Calculations on the reaction O-H* + HfCp(NMe2)3 → O-Hf(C5H5)(NMe2)2* + HNMe2 (HfCp(NMe2)3 = (cyclopentadienyl)tris(dimethylamido)hafnium) at a full inhibitor layer of acetic acid (bound by AcOH + OH* → C2H3O2* + H2O; 6.7 per nm²), less one molecule per cell, on non-crystalline HfO<sub>2</sub> with 6.7 surface OH groups per square nanometer (in-plane cell area 1.19 nm², pressure of the gas 10 Pa) with transition-state theory on r2SCAN+rVV10 (remark: not checked against measurements; a surface atom is drawn up, over an unknown barrier; from a constrained structure, not a true saddle; one patch of a glass that a learned potential made; other bonds change too; the separated products may be too high; the top may be a constrained point on the way into the layer; with estimated vibrations) yield a log10(r<sub>net</sub> / s⁻¹) per site at 150 °C, competing reactions neglected of -28.2, a log10(r<sub>net</sub> / s⁻¹) per site at 250 °C, competing reactions neglected of -24.2 and a log10(r<sub>net</sub> / s⁻¹) per site at 350 °C, competing reactions neglected of -21.5. Calculations on the reaction [C2H3O2]* + HfCp2Cl2 → Cl* + [C2H3O2]Hf(C5H5)2Cl (HfCp2Cl2 = dichlorobis(cyclopentadienyl)hafnium) at a full inhibitor layer of acetic acid (bound by AcOH + OH* → C2H3O2* + H2O; 3.4 per nm²), less one molecule per cell, on non-crystalline SiO<sub>2</sub> with 4.1 surface OH groups per square nanometer (in-plane cell area 1.45 nm², pressure of the gas 10 Pa) with transition-state theory on optB88-vdW//r2SCAN+rVV10 (remark: not checked against measurements; one patch of a glass that a learned potential made; the slab has a lower form; with estimated vibrations) yield a log10(r<sub>net</sub> / s⁻¹) per site at 150 °C, competing reactions neglected of -16.5, a log10(r<sub>net</sub> / s⁻¹) per site at 250 °C, competing reactions neglected of -13.8 and a log10(r<sub>net</sub> / s⁻¹) per site at 350 °C, competing reactions neglected of -11.9. Calculations on the reaction HfCp(NMe2)3 → Hf(C5H5)(NMe2)2* + NMe2* (HfCp(NMe2)3 = (cyclopentadienyl)tris(dimethylamido)hafnium) on a-WO<sub>3</sub> surface (4.1 OH nm⁻²) representing the native oxide of tungsten (in-plane cell area 1.46 nm², pressure of the gas 10 Pa) with transition-state theory on rev-vdW-DF2//r2SCAN+rVV10 (remark: this method missed its lab check on sticking probabilities; one patch of a glass that a learned potential made; the product can fall back, so it assumes a further step that takes 1 s; with estimated vibrations) yield a log10(r<sub>net</sub> / s⁻¹) per site at 150 °C, competing reactions neglected of -0.6, a log10(r<sub>net</sub> / s⁻¹) per site at 250 °C, competing reactions neglected of -3.8, a log10(r<sub>net</sub> / s⁻¹) per site at 350 °C, competing reactions neglected of -6.1 and a log10(r<sub>net</sub> / s⁻¹) per site at 450 °C, competing reactions neglected of -7.6. Calculations on the reaction RuCpEt(CO)2 → C9H9O2Ru* + H* (by C-H scission; RuCpEt(CO)2 = dicarbonyl(cyclopentadienyl)(ethyl)ruthenium) at a full inhibitor layer of butanethiol (bound by BuSH → C4H9S* + ½ H2; 5.7 per nm²), less one molecule per cell, on Ru (0001), bare (in-plane cell area 1.57 nm², pressure of the gas 10 Pa) with transition-state theory on r2SCAN+rVV10 (remark: not checked against measurements; an unconfirmed saddle; assumes that the H is carried off; with estimated vibrations) yield a log10(r<sub>net</sub> / s⁻¹) per site at 150 °C, competing reactions neglected of -10.0, a log10(r<sub>net</sub> / s⁻¹) per site at 250 °C, competing reactions neglected of -8.7 and a log10(r<sub>net</sub> / s⁻¹) per site at 350 °C, competing reactions neglected of -7.7. With transition-state theory on HSE06-D3(BJ)//r2SCAN+rVV10, we obtain for the reaction [C4H9S]* + MoO2Cl2 → Cl* + [C4H9S]MoO2Cl at a full inhibitor layer of butanethiol (bound by BuSH + OH* → C4H9S* + H2O; 5.2 per nm²) on non-crystalline InGaZnO<sub>4</sub> with 6.9 surface OH groups per square nanometer (in-plane cell area 1.16 nm², pressure of the gas 10 Pa) (remark: not checked against measurements; from a constrained structure, not a true saddle; one patch of a glass that a learned potential made; the slab has a lower form; the top may be a constrained point on the way into the layer; with estimated vibrations) a log10(r<sub>net</sub> / s⁻¹) per site at 250 °C, competing reactions neglected of 0.2, a log10(r<sub>net</sub> / s⁻¹) per site at 400 °C, competing reactions neglected of 0.1 and a log10(r<sub>net</sub> / s⁻¹) per site at 550 °C, competing reactions neglected of 0.0. With transition-state theory on r2SCAN+rVV10, we obtain for the reaction [C5H7O2]* + Ru(EtCp)(dmpd) → dmpd* + [C5H7O2]Ru(EtCp) (Ru(EtCp)(dmpd) = (2,4-dimethylpentadienyl)(ethylcyclopentadienyl)ruthenium) at a full inhibitor layer of acetylacetone (enol) (bound by Hacac + NH2* → C5H7O2* + NH3; 3.4 per nm²) on amorphous Si<sub>3</sub>N<sub>4</sub> with 4.3 NH<sub>2</sub> and 4.3 NH per 100 Å² of surface (in-plane cell area 1.16 nm², pressure of the gas 10 Pa) (remark: not checked against measurements; a structure isn't fully relaxed; from a constrained structure, not a true saddle; its edge-sharing tetrahedra may be unusually reactive; one patch of a glass that a learned potential made; the final products' energy is unknown; the slab has a lower form; with estimated vibrations) a log10(r<sub>net</sub> / s⁻¹) per site at 150 °C, competing reactions neglected of -90.9, a log10(r<sub>net</sub> / s⁻¹) per site at 250 °C, competing reactions neglected of -73.7 and a log10(r<sub>net</sub> / s⁻¹) per site at 350 °C, competing reactions neglected of -62.0. Calculations on the reaction Hf(NMe2)4 → C8H23HfN4* + H* (by C-H scission; Hf(NMe2)4 = tetrakis(dimethylamido)hafnium) at a full inhibitor layer of (dimethylamino)dimethyl(octyl)silane (bound by SiMe2(nOct)(NMe2) → SiC12H28N* + ½ H2; 1.3 per nm²), less one molecule per cell, on Cu (111), bare (in-plane cell area 1.48 nm², pressure of the gas 10 Pa) with transition-state theory on rev-vdW-DF2//r2SCAN+rVV10 (remark: not checked against measurements; assumes that the H is carried off; with estimated vibrations) yield a log10(r<sub>net</sub> / s⁻¹) per site at 150 °C, competing reactions neglected of -1.1, a log10(r<sub>net</sub> / s⁻¹) per site at 250 °C, competing reactions neglected of -1.9 and a log10(r<sub>net</sub> / s⁻¹) per site at 350 °C, competing reactions neglected of -2.4. Calculations on the reaction C3H9Si* + H2 → C3H10Si + H* at a full inhibitor layer of (dimethylamino)trimethylsilane (bound by SiMe3(NMe2) + H* → SiC3H9* + C2H7N; 3.4 per nm²) on non-crystalline TiO<sub>2</sub> with 4.1 surface OH groups per square nanometer (in-plane cell area 1.46 nm², pressure of the gas 10 Pa) with transition-state theory on rev-vdW-DF2//r2SCAN+rVV10 (remark: r2SCAN+rVV10 missed its lab check on layers' densities and losses; one patch of a glass that a learned potential made; with estimated vibrations) yield a log10(r<sub>net</sub> / s⁻¹) per site at 150 °C, competing reactions neglected of -23.2, a log10(r<sub>net</sub> / s⁻¹) per site at 250 °C, competing reactions neglected of -18.3, a log10(r<sub>net</sub> / s⁻¹) per site at 350 °C, competing reactions neglected of -14.9 and a log10(r<sub>net</sub> / s⁻¹) per site at 450 °C, competing reactions neglected of -12.5. With transition-state theory on rev-vdW-DF2//r2SCAN+rVV10, we obtain for the reaction NH2* + Hacac → acac* + NH3 (Hacac = acetylacetone (enol)) on AlN(0001) fully covered by NH<sub>2</sub> and NH<sub>3</sub> in a 3:1 ratio, one per top Al site (in-plane cell area 1.00 nm², pressure of the gas 10 Pa) (remark: this method missed its lab check on sticking probabilities; an upper limit; from a constrained structure, not a true saddle; the polar slab has an unscreened field; with estimated vibrations) a log10(r<sub>net</sub> / s⁻¹) per site at 150 °C, competing reactions neglected of -41.0, a log10(r<sub>net</sub> / s⁻¹) per site at 250 °C, competing reactions neglected of -33.2, a log10(r<sub>net</sub> / s⁻¹) per site at 350 °C, competing reactions neglected of -27.8 and a log10(r<sub>net</sub> / s⁻¹) per site at 450 °C, competing reactions neglected of -23.9. Calculations on the reaction MoO2Cl2 → MoO2Cl2* (between the inhibitors) at a full inhibitor layer of butanal (bound by butanal → C4H7O* + ½ H2; 5.9 per nm²) on bare Mo(110) (1.54 nm² cell, gas at 10 Pa) with transition-state theory on rev-vdW-DF2//r2SCAN+rVV10 (remark: not checked against measurements; from a constrained structure, not a true saddle; other bonds change too; the adsorbed precursor is ionized, so this holds only at about one per cell; the top may be a constrained point on the way into the layer; with estimated vibrations) yield a log10(r<sub>net</sub> / s⁻¹) per site at 250 °C, competing reactions neglected of -9.3, a log10(r<sub>net</sub> / s⁻¹) per site at 400 °C, competing reactions neglected of -7.5 and a log10(r<sub>net</sub> / s⁻¹) per site at 550 °C, competing reactions neglected of -7.8. With transition-state theory on optB88-vdW//r2SCAN+rVV10, we obtain for the reaction O-[C3H9Si]* + Mo(NMe2)4 → O-Mo(NMe2)3* + [C3H9Si]NMe2 (Mo(NMe2)4 = tetrakis(dimethylamido)molybdenum) at a full inhibitor layer of (dimethylamino)trimethylsilane (bound by SiMe3(NMe2) + H* → SiC3H9* + C2H7N; 2.7 per nm²) on non-crystalline Al<sub>2</sub>O<sub>3</sub> with 7.2 surface OH groups per square nanometer (in-plane cell area 1.11 nm², pressure of the gas 10 Pa) (remark: not checked against measurements; one patch of a glass that a learned potential made; the slab has a lower form; with estimated vibrations) a log10(r<sub>net</sub> / s⁻¹) per site at 150 °C, competing reactions neglected of -23.1, a log10(r<sub>net</sub> / s⁻¹) per site at 250 °C, competing reactions neglected of -19.7 and a log10(r<sub>net</sub> / s⁻¹) per site at 350 °C, competing reactions neglected of -17.4. With transition-state theory on r2SCAN+rVV10, we obtain for the reaction BuSH → SBu* + H* (by S-H scission; BuSH = butanethiol) on bare Ta(110) (1.23 nm² cell, gas at 10 Pa) (remark: this method missed its lab check on sticking probabilities; an upper limit; no saddle was found) a log10(r<sub>net</sub> / s⁻¹) per site at 150 °C, competing reactions neglected of 4.4, a log10(r<sub>net</sub> / s⁻¹) per site at 250 °C, competing reactions neglected of 4.4, a log10(r<sub>net</sub> / s⁻¹) per site at 350 °C, competing reactions neglected of 4.3 and a log10(r<sub>net</sub> / s⁻¹) per site at 450 °C, competing reactions neglected of 4.3. With transition-state theory on r2SCAN+rVV10, we obtain for the reaction O-H* + Hf(NMe2)4 → O-Hf(NMe2)3* + HNMe2 (Hf(NMe2)4 = tetrakis(dimethylamido)hafnium) at a full inhibitor layer of acetic acid (bound by AcOH + OH* → C2H3O2* + H2O; 4.1 per nm²), less one molecule per cell, on amorphous MoO3 with 4.1 OH per nm² (a model of molybdenum's native oxide) (1.46 nm² cell, gas at 10 Pa) (remark: not checked against measurements; a structure isn't fully relaxed; from a constrained structure, not a true saddle; its electronic state is in doubt; one patch of a glass that a learned potential made; the reference layer relaxed to a lower form; the true top may be higher; with estimated vibrations) a log10(r<sub>net</sub> / s⁻¹) per site at 150 °C, competing reactions neglected of 4.1, a log10(r<sub>net</sub> / s⁻¹) per site at 250 °C, competing reactions neglected of 4.1 and a log10(r<sub>net</sub> / s⁻¹) per site at 350 °C, competing reactions neglected of 4.0. With transition-state theory on optB88-vdW//r2SCAN+rVV10, we obtain for the reaction MoOF4 → MoOF3* + F* on amorphous Ta2O5 with 4.7 OH per nm² (1.27 nm² cell, gas at 10 Pa) (remark: r2SCAN+rVV10 missed its lab check on sticking probabilities; includes a surface proton's move; one patch of a glass that a learned potential made; the product can fall back, so it assumes a further step that takes 1 s; the slab has a lower form; with estimated vibrations) a log10(r<sub>net</sub> / s⁻¹) per site at 150 °C, competing reactions neglected of -5.5, a log10(r<sub>net</sub> / s⁻¹) per site at 250 °C, competing reactions neglected of -4.3, a log10(r<sub>net</sub> / s⁻¹) per site at 350 °C, competing reactions neglected of -4.5 and a log10(r<sub>net</sub> / s⁻¹) per site at 450 °C, competing reactions neglected of -5.7. Calculations on the reaction Ru(dmbd)(CO)3 → Ru(CO)3* + dmbd* (Ru(dmbd)(CO)3 = tricarbonyl(2,3-dimethylbutadiene)ruthenium) at a full inhibitor layer of butanal (bound by butanal → C4H7O* + ½ H2; 5.6 per nm²), less one molecule per cell, on bare TiN(100) (1.78 nm² cell, gas at 10 Pa) with transition-state theory on rev-vdW-DF2//r2SCAN+rVV10 (remark: not checked against measurements; from a constrained structure, not a true saddle; its electronic state is in doubt; the final products' energy is unknown; the inhibitors move aside, over an unknown barrier; with estimated vibrations) yield a log10(r<sub>net</sub> / s⁻¹) per site at 150 °C, competing reactions neglected of -50.2, a log10(r<sub>net</sub> / s⁻¹) per site at 250 °C, competing reactions neglected of -41.3 and a log10(r<sub>net</sub> / s⁻¹) per site at 350 °C, competing reactions neglected of -35.2. With transition-state theory on r2SCAN+rVV10, we obtain for the reaction Mo(PhEt)2 → C16H19Mo* + H* (by C-H scission; Mo(PhEt)2 = bis(ethylbenzene)molybdenum) at a full inhibitor layer of acetylacetone (enol) (bound by Hacac → C5H7O2* + ½ H2; 2.7 per nm²), less one molecule per cell, on W (110), bare (in-plane cell area 1.48 nm², pressure of the gas 10 Pa) (remark: not checked against measurements; assumes that the H is carried off; with estimated vibrations) a log10(r<sub>net</sub> / s⁻¹) per site at 150 °C, competing reactions neglected of 4.2, a log10(r<sub>net</sub> / s⁻¹) per site at 250 °C, competing reactions neglected of 4.1 and a log10(r<sub>net</sub> / s⁻¹) per site at 350 °C, competing reactions neglected of 4.1.